Relaxed structures from a DFT study of an O vacancy near the interface of SiO2 on Si(111)

They can include metastable forms and reference structures, such as a clean host or a free molecule. Learned potentials proposed many of the starting structures, and made any amorphous part.

A periodic cell (H6O84Si182, charge +2), relaxed in HSE06:
272
Lattice="11.5491 0 0 0 13.3358 0 -0.2515 0.7446 30.4363" pbc="T T T"
Si 9.541 3.617 0.588
Si 7.635 0.191 0.702
Si 11.446 0.268 0.714
Si 0.019 6.911 0.737
Si 3.758 6.92 0.734
Si 1.846 10.276 0.737
Si 5.594 10.342 0.691
Si 9.572 10.255 0.688
Si 3.78 0.381 0.83
Si 1.941 3.442 0.779
Si 5.673 3.594 0.848
Si 7.599 6.862 0.852
Si 7.646 2.459 1.417
Si 7.575 9.172 1.363
Si 11.449 2.493 1.464
Si 1.888 5.719 1.475
Si 9.599 5.811 1.475
Si 3.748 9.145 1.512
Si 11.485 9.14 1.498
Si 1.851 12.511 1.467
Si 5.681 12.52 1.526
Si 9.557 12.458 1.512
Si 5.657 5.812 1.595
Si 3.817 2.5 1.777
Si 7.653 2.469 3.799
Si 11.473 2.486 3.833
Si 1.876 5.774 3.839
Si 9.588 5.804 3.83
Si 11.481 9.141 3.845
Si 7.618 9.16 3.761
Si 1.855 12.494 3.831
Si 5.69 5.819 3.92
Si 3.78 9.146 3.859
Si 5.703 12.494 3.873
Si 9.563 12.472 3.857
Si 3.798 2.486 4.062
Si 9.56 1.363 4.621
Si 7.649 4.696 4.595
Si 11.492 4.696 4.635
Si 1.856 8.011 4.604
Si 9.538 8.04 4.589
Si 5.716 8.056 4.63
Si 3.772 11.376 4.629
Si 7.63 11.361 4.614
Si 11.49 11.365 4.624
Si 1.83 1.361 4.665
Si 5.751 1.363 4.679
Si 3.78 4.722 4.725
Si 1.846 1.358 7.015
Si 5.743 1.359 7.017
Si 9.567 1.365 6.976
Si -0.051 4.702 6.982
Si 3.793 4.714 7.049
Si 7.656 4.704 6.95
Si 1.868 8.022 6.958
Si 9.558 8.038 6.958
Si 5.725 8.05 6.983
Si -0.056 11.367 6.974
Si 3.788 11.374 6.984
Si 7.648 11.361 6.974
Si 5.741 3.594 7.749
Si 9.568 3.591 7.739
Si -0.061 6.928 7.745
Si 1.862 10.243 7.738
Si 7.657 0.242 7.776
Si 11.472 0.242 7.783
Si 3.792 0.26 7.772
Si 1.86 3.589 7.777
Si 3.796 6.942 7.771
Si 7.641 6.923 7.755
Si 5.718 10.268 7.761
Si 9.573 10.255 7.759
Si 3.799 0.26 10.132
Si 1.871 3.592 10.119
Si 5.756 3.592 10.09
Si 9.579 3.595 10.084
Si -0.04 6.929 10.105
Si 3.802 6.93 10.116
Si 7.649 6.928 10.119
Si 1.872 10.244 10.087
Si 5.73 10.267 10.112
Si 9.59 10.264 10.121
Si -0.071 13.576 10.136
Si 7.656 13.578 10.126
Si -0.064 2.478 10.87
Si 3.823 2.51 10.857
Si 7.673 2.476 10.877
Si 1.881 5.814 10.898
Si 5.719 5.802 10.884
Si 9.583 5.815 10.867
Si -0.043 9.139 10.912
Si 3.8 9.15 10.873
Si 7.662 9.161 10.881
Si 1.865 12.455 10.871
Si 5.725 12.479 10.91
Si 9.555 12.474 10.948
Si -0.051 2.476 13.207
Si 3.844 2.531 13.195
Si 7.696 2.456 13.231
Si 5.71 5.789 13.244
Si 9.611 5.814 13.219
Si 3.794 9.159 13.217
Si 7.68 9.177 13.237
Si 1.865 12.44 13.213
Si 1.894 5.816 13.256
Si -0.006 9.152 13.282
Si 5.726 12.472 13.266
Si 9.537 12.481 13.315
Si 1.919 1.367 13.815
Si 7.675 4.703 13.94
Si 5.745 8.037 13.895
Si 5.741 1.388 13.969
Si -0.03 4.686 14.009
Si 9.587 8.032 14.004
Si 3.794 11.359 14.03
Si 9.609 1.379 14.098
Si 3.788 4.717 14.128
Si 1.922 8.02 14.074
Si -0.084 11.377 14.056
Si 7.614 11.357 14.146
Si 1.975 1.339 16.093
Si 5.747 8.059 16.238
Si 5.756 1.367 16.298
Si 7.71 4.644 16.312
Si -0.002 4.692 16.355
Si 1.986 8.023 16.445
Si 9.714 8.059 16.398
Si 3.765 11.34 16.379
Si -0.122 11.37 16.412
Si 9.648 1.385 16.484
Si 3.769 4.716 16.555
Si 7.724 6.931 16.627
Si 7.564 11.329 16.55
Si 0.126 13.623 17.049
Si 3.833 13.586 17.028
Si 1.83 3.432 17.124
Si 5.75 3.589 17.065
Si 1.799 10.267 17.123
Si 7.652 13.627 17.133
Si 9.64 3.646 17.233
Si 0.057 6.887 17.174
Si 3.972 6.981 17.308
Si 5.592 10.161 17.273
Si 9.513 10.235 17.285
H 3.801 13.658 18.507
O 0.619 0.455 18.618
O 1.553 3.011 18.705
O 1.635 10.305 18.748
O 7.451 0.499 18.75
O 5.907 3.698 18.766
O 9.623 3.872 18.885
O 4.412 7.267 18.915
O 5.269 9.782 18.866
O 9.473 10.011 18.92
Si 1.234 1.647 19.526
Si 0.129 6.792 19.519
Si 4.607 8.637 19.834
H 1.14 5.801 19.948
Si 6.269 4.611 19.969
O 10.197 6.235 20.038
O 7.727 5.16 20.122
O 0.557 8.264 20.082
Si 1.625 9.499 20.14
Si 8.039 13.317 20.148
Si 9.383 4.843 20.152
O 7.937 11.712 20.209
O 2.573 1.146 20.265
O 9.577 13.754 20.282
O 3.145 9.01 20.396
Si 8.894 10.418 20.377
O 0.119 1.921 20.653
O 5.097 4.887 20.962
O 7.999 9.255 21.037
O 5.575 8.425 21.125
O 7.224 0.698 21.31
O 1.188 10.556 21.266
Si 10.68 0.858 21.369
O 10.114 10.713 21.363
O 9.639 4.115 21.547
O 4.773 1.512 21.558
Si 3.17 1.545 21.706
O -0.069 12.877 21.835
Si -0.065 11.266 21.991
O 2.694 3.045 22.106
Si 6.751 9.092 22.057
Si 6.038 0.911 22.353
O 10.023 1.716 22.58
Si 5.064 5.345 22.571
O 1.387 7.068 22.627
O 6.567 5.9 22.69
O 6.301 10.487 22.716
Si 10.291 3.306 22.803
O 2.643 13.863 22.847
O 0.306 3.573 22.904
O 3.882 6.393 22.856
H 0.69 7.6 23.014
O 5.623 12.9 23.077
O 6.566 1.965 23.44
Si 1.817 3.462 23.415
O 7.21 8.225 23.351
O 4.974 4.03 23.47
O -0.001 10.854 23.531
Si 2.449 6.415 23.661
Si 6.023 11.571 23.879
O 2.193 4.88 24.018
Si 7.061 6.756 23.981
O 9.675 3.833 24.179
Si 2.167 0.776 24.388
Si 5.979 3.128 24.369
O 2.102 2.38 24.579
O 8.45 6.173 24.575
O 0.668 13.591 24.614
O 4.761 11.189 24.789
O 7.231 3.94 24.934
O 7.289 11.834 24.861
H 9.781 13.141 24.9
O 5.831 6.57 25.03
Si 0.692 10.62 24.965
O 2.26 10.962 24.97
Si 8.663 4.644 25.119
O 2.342 7.162 25.085
O 0.582 9.054 25.287
O 3.217 13.358 25.355
O 5.101 2.601 25.597
Si 3.492 11.776 25.598
Si 11.048 13.085 25.625
O -0.065 11.567 26.025
Si 1.423 7.972 26.14
Si 7.479 12.037 26.467
Si 5.713 6.276 26.632
O 9.146 4.628 26.65
O 8.881 11.369 26.926
O 7.409 13.599 26.87
O 10.957 13.991 26.941
O 5.727 4.717 27.027
O 0.277 7.169 26.966
Si 5.1 3.227 27.095
O 4.351 6.869 27.212
O 7.029 7.016 27.154
O 2.413 8.612 27.243
O 6.308 11.276 27.237
O 3.727 11.546 27.182
O 3.621 3.311 27.683
O 8.534 2.385 27.817
O 10.571 9.405 27.78
O 1.576 1.734 27.945
O 10.971 3.145 27.864
Si 9.457 3.689 27.939
O 5.97 2.232 28.004
Si 3.737 8.11 28.027
O 4.823 9.29 28.022
Si 4.967 10.891 28.005
Si 7.327 1.367 28.05
Si -0.021 1.638 28.072
O 9.429 7.077 28.131
Si 10.857 7.827 28.092
Si 9.254 10.305 28.088
O 8.016 9.263 28.21
Si 7.931 7.655 28.298
Si 2.665 2.6 28.757
O 9.225 4.418 29.364
O 11.098 1.039 29.506
O -0.015 7.668 29.539
O 3.416 7.656 29.528
O 9.427 11.096 29.479
O 5.061 11.391 29.526
O 7.418 14.026 29.505
O 1.946 3.77 29.629
O 3.494 1.544 29.667
O 7.23 7.268 29.68
H 1.606 10.994 29.681
H 5.258 4.369 29.807

A periodic cell (H12O169Si364, charge +2), relaxed in HSE06:
545
Lattice="11.5491 13.3358 0 -11.5491 13.3358 0 -0.2515 0.7446 30.4363" pbc="T T T"
Si -2.01 3.624 0.559
Si 7.599 13.543 0.648
Si -2.005 16.948 0.592
Si -0.113 0.28 0.71
Si 0.017 6.911 0.746
Si 3.763 6.929 0.741
Si -5.957 10.337 0.698
Si -1.973 10.26 0.706
Si 1.846 10.276 0.745
Si 5.596 10.339 0.696
Si -3.909 13.527 0.718
Si -0.1 13.603 0.721
Si 0.026 20.238 0.733
Si 3.749 20.262 0.746
Si -1.976 23.588 0.668
Si 1.844 23.613 0.739
Si 1.944 3.448 0.767
Si -7.781 13.716 0.823
Si 3.785 13.728 0.815
Si 1.952 16.784 0.771
Si 5.67 16.935 0.842
Si -3.947 6.863 0.862
Si -5.874 16.931 0.85
Si -3.936 20.191 0.853
Si -3.971 9.174 1.371
Si 7.581 9.168 1.357
Si -3.9 15.796 1.426
Si 7.647 15.8 1.4
Si -0.1 2.505 1.455
Si 1.893 5.723 1.476
Si -1.948 5.808 1.481
Si -7.803 9.149 1.526
Si -0.061 9.142 1.513
Si 3.751 9.15 1.525
Si -9.707 12.515 1.466
Si -5.872 12.522 1.52
Si -1.986 12.462 1.531
Si 1.86 12.517 1.462
Si 5.677 12.523 1.522
Si 9.533 12.469 1.466
Si -0.088 15.831 1.463
Si -1.939 19.141 1.484
Si 1.891 19.054 1.492
Si -0.066 22.473 1.49
Si -5.884 19.15 1.596
Si 5.657 19.152 1.595
Si -7.732 15.837 1.77
Si 3.821 15.84 1.779
Si -0.081 2.492 3.828
Si -1.967 5.802 3.837
Si 1.873 5.774 3.843
Si -3.936 9.16 3.769
Si 7.615 9.157 3.758
Si -9.704 12.495 3.831
Si 1.852 12.495 3.831
Si 9.545 12.478 3.824
Si -3.901 15.804 3.808
Si -0.076 15.822 3.835
Si 7.647 15.806 3.788
Si -1.962 19.137 3.839
Si -0.074 22.476 3.84
Si -7.776 9.147 3.87
Si -0.071 9.141 3.858
Si 3.776 9.149 3.87
Si -5.854 12.493 3.871
Si -1.989 12.473 3.873
Si 5.694 12.496 3.871
Si 1.871 19.109 3.853
Si -5.861 19.156 3.923
Si 5.683 19.156 3.922
Si -7.756 15.821 4.057
Si 3.793 15.823 4.064
Si -3.906 4.695 4.598
Si -0.058 4.698 4.642
Si -2.015 8.039 4.598
Si 1.855 8.012 4.614
Si -5.837 8.057 4.638
Si 5.715 8.057 4.635
Si -7.784 11.379 4.635
Si -3.924 11.362 4.623
Si -0.059 11.367 4.634
Si 3.767 11.379 4.639
Si 7.625 11.361 4.604
Si -1.989 14.702 4.63
Si 9.555 14.7 4.611
Si -3.903 18.032 4.603
Si -0.058 18.029 4.648
Si 1.849 21.349 4.612
Si -2.013 21.375 4.592
Si -0.075 24.706 4.607
Si 3.779 4.721 4.727
Si -9.724 14.699 4.664
Si -5.803 14.698 4.681
Si 1.829 14.697 4.673
Si 5.749 14.702 4.678
Si 3.778 18.058 4.734
Si -3.905 4.704 6.956
Si -0.061 4.703 6.99
Si -5.834 8.05 6.991
Si -2.003 8.037 6.968
Si 1.859 8.023 6.967
Si 5.716 8.052 6.989
Si -7.77 11.374 6.991
Si -3.913 11.36 6.984
Si -0.066 11.366 6.986
Si 3.773 11.375 6.996
Si 7.635 11.361 6.965
Si -9.713 14.696 7.017
Si -5.817 14.693 7.021
Si -1.99 14.701 6.986
Si 1.837 14.693 7.024
Si 5.733 14.697 7.019
Si 9.556 14.702 6.97
Si -3.903 18.04 6.96
Si -0.059 18.036 6.995
Si -1.999 21.374 6.963
Si 1.857 21.36 6.965
Si -0.072 24.707 6.963
Si 3.783 4.713 7.052
Si 3.784 18.05 7.057
Si -1.991 3.592 7.746
Si 1.848 23.585 7.736
Si -0.088 0.244 7.78
Si 1.852 3.59 7.785
Si -3.918 6.923 7.769
Si -0.068 6.931 7.755
Si 3.789 6.942 7.775
Si 1.851 10.242 7.758
Si -5.84 10.267 7.775
Si -1.986 10.255 7.774
Si 5.709 10.272 7.766
Si -7.766 13.596 7.78
Si -3.9 13.578 7.784
Si -0.084 13.578 7.796
Si 3.786 13.598 7.784
Si 7.649 13.575 7.769
Si -5.817 16.929 7.756
Si -1.989 16.927 7.752
Si 1.854 16.923 7.789
Si 5.732 16.931 7.762
Si -3.916 20.261 7.763
Si -0.069 20.264 7.755
Si 3.786 20.278 7.78
Si -1.989 23.595 7.755
Si -1.989 3.599 10.092
Si 1.856 3.593 10.128
Si -3.917 6.927 10.133
Si -0.057 6.933 10.112
Si 3.788 6.93 10.12
Si 1.841 10.236 10.111
Si -5.832 10.261 10.128
Si -1.98 10.257 10.139
Si 5.71 10.273 10.12
Si -7.763 13.594 10.141
Si -3.908 13.576 10.136
Si -0.087 13.575 10.15
Si 3.784 13.6 10.147
Si 7.64 13.578 10.117
Si 11.461 13.58 10.135
Si -5.809 16.926 10.098
Si -1.984 16.929 10.097
Si 1.86 16.927 10.132
Si 5.741 16.931 10.103
Si -3.914 20.265 10.127
Si -0.051 20.264 10.115
Si 3.791 20.266 10.124
Si -1.979 23.605 10.118
Si 1.856 23.582 10.085
Si -0.081 2.48 10.876
Si -1.976 5.823 10.88
Si 1.869 5.817 10.904
Si -7.768 9.153 10.88
Si -3.902 9.155 10.916
Si 3.784 9.152 10.877
Si -9.701 12.458 10.872
Si -5.835 12.476 10.924
Si 1.852 12.454 10.883
Si 5.715 12.486 10.923
Si 9.539 12.478 10.949
Si -7.74 15.845 10.868
Si -3.891 15.81 10.887
Si -0.075 15.813 10.884
Si 3.812 15.85 10.881
Si 7.658 15.8 10.879
Si -5.844 19.137 10.89
Si 1.873 19.148 10.911
Si 5.704 19.139 10.91
Si -1.978 19.153 10.876
Si -3.904 22.501 10.884
Si -0.062 22.481 10.905
Si -0.07 9.133 10.953
Si -2.009 12.47 10.963
Si -0.075 2.483 13.214
Si -1.96 5.829 13.224
Si 3.765 9.159 13.22
Si -9.703 12.444 13.214
Si 1.838 12.437 13.226
Si -3.875 15.789 13.242
Si -0.068 15.812 13.223
Si 7.674 15.797 13.224
Si -7.725 15.865 13.209
Si 3.827 15.879 13.223
Si -1.953 19.152 13.228
Si -3.896 22.52 13.241
Si 3.783 22.485 13.219
Si 1.873 5.819 13.263
Si -0.081 9.121 13.333
Si -3.894 9.156 13.274
Si -5.836 12.465 13.282
Si -2.037 12.473 13.332
Si 5.708 12.492 13.283
Si 9.517 12.492 13.318
Si -5.861 19.124 13.251
Si 1.889 19.146 13.271
Si 5.699 19.128 13.267
Si -0.034 22.495 13.271
Si -9.655 14.706 13.821
Si 1.905 14.701 13.828
Si -3.874 4.692 13.931
Si 5.72 8.04 13.893
Si -3.89 18.041 13.942
Si -0.05 4.696 14.011
Si -5.834 8.038 13.952
Si -7.776 11.353 14.024
Si 3.78 11.361 14.025
Si -5.826 14.72 13.984
Si 5.728 14.743 14.006
Si -0.041 18.026 14.021
Si -1.984 21.374 14.002
Si 1.892 21.362 14.049
Si -2.02 8.005 14.135
Si 1.89 8.026 14.077
Si -0.107 11.363 14.067
Si -1.959 14.713 14.105
Si 9.585 14.724 14.108
Si -7.782 18.053 14.137
Si -0.105 24.719 14.051
Si -3.951 11.343 14.174
Si 7.597 11.365 14.152
Si 3.784 18.061 14.179
Si -9.608 14.68 16.101
Si 1.947 14.671 16.107
Si 5.704 8.058 16.236
Si 7.701 17.991 16.243
Si -5.825 8.036 16.269
Si -5.816 14.696 16.318
Si 5.724 14.755 16.344
Si -3.859 17.979 16.315
Si -0.026 4.707 16.355
Si 1.929 8.026 16.443
Si -7.804 11.339 16.371
Si -0.17 11.346 16.421
Si 3.743 11.344 16.371
Si -0.007 18.029 16.369
Si -1.876 21.399 16.396
Si 1.926 21.369 16.405
Si -0.147 24.718 16.408
Si -2.045 7.939 16.529
Si -1.932 14.721 16.492
Si 9.621 14.744 16.498
Si -4.001 11.313 16.587
Si 7.545 11.345 16.56
Si -7.809 18.048 16.569
Si 3.788 18.071 16.622
Si -3.864 20.268 16.61
Si -7.749 13.583 17.025
Si 0.091 13.608 17.044
Si 3.821 13.586 17.026
Si 1.793 3.437 17.136
Si 1.78 10.275 17.11
Si -11.459 13.632 17.053
Si 7.618 13.65 17.138
Si 1.843 16.776 17.137
Si -5.818 16.927 17.069
Si 1.773 23.605 17.097
Si -1.931 3.674 17.24
Si -4.069 6.78 17.167
Si -0.009 6.91 17.173
Si -3.917 13.615 17.154
Si -1.918 16.987 17.233
Si 5.813 16.978 17.155
Si 0.021 20.237 17.167
Si 3.923 6.985 17.303
Si -5.989 10.149 17.278
Si -2.061 10.158 17.304
Si 5.575 10.166 17.265
Si 3.892 20.384 17.314
Si -2.053 23.579 17.285
H 3.766 13.627 18.505
H -7.784 13.651 18.504
O -10.954 13.787 18.623
O 0.559 13.786 18.62
O 1.524 3.002 18.717
O -4.603 6.451 18.715
O 1.653 10.333 18.74
O 1.537 16.33 18.71
O 1.624 23.627 18.723
O -4.107 13.845 18.775
O 7.409 13.834 18.757
O -5.646 17.046 18.772
O 6.151 17.207 18.76
O -1.809 3.898 18.877
O 4.373 7.274 18.91
O 5.265 9.778 18.861
O -6.315 9.859 18.888
O -2.044 9.971 18.949
O -1.939 17.227 18.886
O 4.162 20.78 18.915
O -2.056 23.342 18.924
Si 0.158 6.81 19.503
Si -10.349 14.975 19.541
Si 1.207 14.965 19.52
Si 0.126 20.158 19.514
Si 6.578 18.496 19.656
Si 4.59 8.64 19.825
H 1.209 5.849 19.915
Si -7.007 8.734 19.862
H 1.128 19.153 19.927
O -1.301 6.263 20.03
Si -5.28 17.94 19.986
O -1.36 19.597 20.036
O 0.577 8.29 20.074
Si 1.626 9.528 20.131
Si 8.013 13.299 20.137
O -3.827 18.5 20.145
O 0.565 21.619 20.099
Si 1.599 22.887 20.149
Si -2.016 4.807 20.217
O -3.585 11.683 20.161
O 7.904 11.689 20.153
Si -3.524 13.286 20.16
O 2.534 14.416 20.249
Si -2.163 18.2 20.153
O 9.558 13.723 20.259
O -2.011 13.784 20.342
O -9.001 14.482 20.28
O 3.147 9.045 20.409
Si -2.643 10.388 20.39
Si -2.681 23.747 20.364
O -3.608 4.876 20.473
O 3.125 22.51 20.508
O 0.101 1.889 20.688
O 0.107 15.26 20.661
O 5.322 18.71 20.665
O -6.448 18.182 20.996
O -3.578 22.571 21.005
O 5.557 8.401 21.116
O -6.013 8.525 21.142
O -3.543 9.248 21.083
O 1.095 23.972 21.219
O 1.186 10.592 21.253
O -4.377 13.905 21.349
O -1.439 10.715 21.39
O 7.233 13.953 21.352
Si -0.879 14.214 21.399
Si 10.607 14.204 21.384
O -1.515 24.059 21.409
O -1.367 4.165 21.53
O 4.757 14.741 21.521
O -1.889 17.476 21.547
O -6.793 14.827 21.567
Si 3.163 14.816 21.675
Si -8.397 14.863 21.72
O -0.092 12.89 21.865
O -0.171 26.234 21.931
Si 6.733 9.081 22.035
Si -0.067 11.277 21.998
Si -0.138 24.623 22.014
Si -4.825 9.163 22.071
O 2.697 16.318 22.065
O -8.861 16.362 22.15
Si 5.188 18.843 22.275
Si -5.535 14.24 22.382
Si 6.029 14.224 22.355
O 9.887 15.082 22.543
O 1.368 7.031 22.628
O -5.21 10.627 22.639
O -1.486 15.097 22.62
Si -6.497 18.66 22.597
O 1.419 20.336 22.594
O -4.916 6.085 22.675
O 6.279 10.475 22.695
O -4.996 19.225 22.712
O 2.629 13.817 22.835
Si -1.21 16.691 22.805
O 3.947 19.786 22.752
Si -1.179 3.274 22.854
O 3.856 6.357 22.871
O -8.899 13.832 22.864
O 0.35 16.991 22.894
H 0.628 7.516 22.993
H 0.704 20.822 23.005
O 5.622 12.893 23.127
O 5.108 17.43 23.052
O -5.977 12.979 23.24
O 0.35 3.164 23.278
O -4.349 21.559 23.336
O 6.517 15.292 23.442
O -4.948 15.36 23.374
Si 1.869 16.799 23.375
Si 1.901 3.367 23.538
O -4.44 8.387 23.456
O 0.022 10.854 23.537
O -6.589 17.373 23.539
O -0.011 24.164 23.54
Si 2.549 19.735 23.591
Si 2.419 6.379 23.667
Si 6.026 11.545 23.877
Si -5.511 11.589 23.894
O 2.138 4.852 24.04
Si -4.528 6.873 24.014
O 2.352 18.19 23.966
Si -4.493 20.099 23.986
O -1.903 3.964 24.102
Si 5.94 16.603 24.158
O -1.823 17.229 24.181
Si -9.26 14.077 24.437
Si 2.173 14.099 24.371
Si -5.532 16.464 24.373
O 2.087 15.703 24.544
O -3.137 6.29 24.626
O 0.682 13.569 24.631
O -3.098 19.535 24.587
O -10.778 13.643 24.708
O -9.141 15.672 24.676
O -6.739 11.074 24.793
O 4.774 11.16 24.806
O 7.189 17.363 24.812
O -4.243 11.832 24.883
O 7.31 11.761 24.85
H -1.761 13.145 24.924
H 9.879 13.12 24.86
O -4.282 17.288 24.923
O 2.29 24.241 24.923
Si 0.702 10.617 24.973
O 2.269 10.961 24.998
O -5.716 19.926 25.046
O 2.385 20.478 25.029
Si 0.715 23.921 24.952
Si -2.933 4.725 25.061
O 2.331 7.135 25.089
Si -2.86 18.005 25.119
O 5.794 19.946 25.056
O 0.592 9.051 25.296
O 3.236 13.36 25.343
O 0.599 22.357 25.282
O -8.226 13.26 25.362
O 4.934 16.24 25.366
Si -8.014 11.671 25.584
Si 3.511 11.779 25.599
Si -0.489 13.077 25.639
O -6.348 15.876 25.618
Si -0.432 26.413 25.636
O -0.066 11.555 26.036
O 0.007 24.892 26.028
Si 1.429 7.964 26.143
Si 1.47 21.271 26.101
Si 7.528 11.99 26.446
Si -4.065 12.029 26.486
O -2.464 4.629 26.604
Si -5.824 19.597 26.64
Si 5.721 19.614 26.646
O -2.387 17.968 26.655
O 7.524 13.554 26.833
O 8.924 11.298 26.888
O -4.145 13.59 26.895
Si 5.064 16.609 26.937
O 0.284 7.17 26.979
O -2.66 11.372 26.952
O -0.567 13.985 26.956
O 10.941 13.954 26.967
O -5.822 18.032 27.011
O 5.789 18.055 27.046
O 0.332 20.473 26.956
Si -6.424 16.533 27.098
O 4.372 6.855 27.24
O -4.532 7.054 27.169
O 2.43 8.601 27.238
O -7.82 11.436 27.174
O 3.759 11.565 27.186
O -4.493 20.303 27.169
O 2.455 21.925 27.206
O -5.232 11.259 27.255
O 6.35 11.285 27.262
O 4.349 20.145 27.271
O 3.626 16.672 27.637
O 5.906 15.463 27.682
O -7.915 16.614 27.659
O -0.627 3.141 27.803
O -0.968 9.408 27.796
O -3.007 15.718 27.805
O 8.469 15.754 27.833
O -0.935 22.706 27.783
Si -2.135 3.707 27.897
O -9.999 15.098 27.928
O -0.569 16.479 27.873
Si -2.084 17.022 27.939
Si 3.756 8.113 28.025
O 4.844 9.291 27.993
Si -6.566 10.837 28.014
Si 4.994 10.893 28
Si 7.287 14.692 27.956
O 1.594 15.081 27.962
Si 3.745 21.416 28.038
Si -0.047 1.651 28.055
O -2.119 7.083 28.126
Si -0.69 7.827 28.099
O -6.685 9.234 28.051
Si -2.281 10.311 28.113
Si -4.209 14.7 28.067
Si -0.002 14.975 28.082
O -5.566 15.569 28.053
O -2.077 20.381 28.113
Si -0.645 21.126 28.079
Si -2.26 23.599 28.073
O -3.498 22.557 28.201
Si -3.615 7.663 28.311
O -3.519 9.273 28.257
Si -3.578 20.95 28.296
Si -8.89 15.937 28.74
Si 2.699 15.965 28.738
O -2.318 4.437 29.336
O 7.276 14.078 29.447
O -2.326 17.742 29.368
O -0.461 1.081 29.505
O -0.018 7.663 29.549
O 3.432 7.685 29.534
O -2.097 11.108 29.499
O -6.497 11.362 29.529
O 5.064 11.371 29.53
O -4.097 14.025 29.521
O -0.441 14.376 29.514
O 0.012 20.964 29.537
O 3.374 21.006 29.541
O -2.11 24.409 29.458
O 1.962 3.786 29.613
O 1.981 17.132 29.62
O -4.307 7.259 29.694
H 1.604 10.985 29.69
O -8.082 14.87 29.656
O 3.536 14.918 29.656
O -4.274 20.575 29.685
H 1.612 24.329 29.684
H -6.283 17.707 29.808
H 5.251 17.696 29.799
